With HSE06, we obtain for ThNa2F6 (P-31m) a computed band gap of 8.9 eV.
With r2SCAN, we obtain for the point defect S_Br in Ba2F2BrI (P4mm) (1 in 4) a net spin moment of the cell of 1 μB.
Calculations on the (110) surface of Zr4CN3 (P4/mmm) (11.5 Å film) with HSE06 yield a computed band gap of 0.0 eV.
Calculations on Sb substituting for Ti in Hf4TiS10 (P-3m1) (1 in 4) with r2SCAN+D3(BJ) (remark: doubtful) yield a computed widest gap near the Fermi level of 0.275 eV.
Calculations on the point defect Li_i^{0} in CrZnPO5 (P-1) (32-atom cell, from the pure elements) with r2SCAN+rVV10 (remark: doubtful: it includes the strain energy of another functional's geometry) yield a defect formation energy of -1.1 eV.
With PBEsol, we obtain for the point defect Br_Se (next to 1 Ag and 3 Pt) in AgPt2Se4 (P2/m) (1 in 16) a substitution energy of 0.7 eV.
Calculations on the point defect Sb_Te (next to 4 Hg) in ZnHg3SeTe3 (R3m) (1 in 12) with r2SCAN (remark: doubtful: the moment doesn't fit the electron count, so bands are partly filled on this k-mesh) yield a net spin moment of the cell of 0.641 μB and a largest spin moment on one atom of 0.098 μB.
With PBEsol, we obtain for the (101) surface of Al3ZnCo2 (P4/mmm) (5.5 Å film) a surface energy of 2.1 J/m2.
With r2SCAN+SOC, we obtain for Pd substituting for Ru in Mg2RuPt9 (P4/mmm) (1 in 4) (remark: doubtful: it includes the strain energy of another functional's geometry) a substitution energy of -0.5 eV.
Calculations on the point defect Pb_Bi in a sheet of BiZnMg (1 in 8) with PBEsol yield a density of states within about 0.4 eV of the Fermi level of 0.244 states/eV per atom.
With r2SCAN+SOC, we obtain for S substituting for B in WB (C2/c) (1 in 14) (remark: doubtful: it includes the strain energy of another functional's geometry) a substitution energy of 4.5 eV.
With evGW0@r2SCAN, we obtain for TlCl (Fm-3m) a computed smallest direct gap of 4.146 eV. In experiments on TlCl (Pm-3m), the smallest direct gap is 3.42 eV.
Calculations on the (10-10) surface of YPdZn (P-62m) (18.7 Å film) with r2SCAN yield a work function of 3.2 eV.
With r2SCAN, we obtain for the point defect V_Zn^{0} (4-fold site) in Zn3PtBa (I4mm) (25-atom cell, from the pure elements) a defect formation energy of 0.7 eV.
Calculations on AuNa5Br2Cl2 (C2/m) with SOGGA (remark: doubtful) yield a mean electron mass of 0.57 m_e.
Calculations on a neutral Mo vacancy in Ti6Mo2SiC3 (C2) (24-atom cell, from the pure elements) with PBEsol yield a defect formation energy of 0.3 eV.
Calculations on the (110) surface of NbYBa2O6 (Fm-3m) (8.9 Å film) with HSE06@PBE yield an ionization energy of 6.5 eV.
Calculations on YAgW2O8 (C2/m) with PBE0 yield a computed widest gap near the Fermi level of 5.428 eV and a computed gap between filled and empty levels of 5.428 eV.
Calculations on the (001) surface of SrMg3Cu (P21/m) (13.7 Å film) with r2SCAN yield a density of states within about 0.2 eV of the Fermi level of 0.633 states/eV per atom.
With BEEF-vdW, we obtain for the (010) surface of artroeite (H2PbAlO2F3) (11.6 Å film) an ionization energy of 7.1 eV.
Calculations on Al3Ir2La2 (C2/m) with r2SCAN yield a volume of 21 Å³/atom.
With r2SCAN, we obtain for SrAu4CuGa2 (R-3m) a lattice constant a of 4.399 Å, a lattice constant c of 28.03 Å, a density of 11.43 g/cm³, a mean distance to the nearest neighbour of 2.698 Å and a shortest distance between two atoms of 2.597 Å.
With SOGGA, we obtain for AgPt2S3 (P-3m1) an elastic constant C44 of 19.84 GPa, a highest zone-centre vibration of the computed cell of 362.3 cm⁻¹, a Poisson's ratio (Hill average) of 0.351, a longitudinal speed of sound in a polycrystal of 3.512 km/s, a transverse speed of sound in a polycrystal of 1.682 km/s and an elastic Debye temperature of 216.4 K.
With HSE06, we obtain for a (110) film of Al7Ag3 (about 12 Å thick ({551} on the underlying cubic axes), with Sn for the outermost Al) (remark: doubtful) a density of states within about 0.2 eV of the Fermi level of 0.274 states/eV per atom.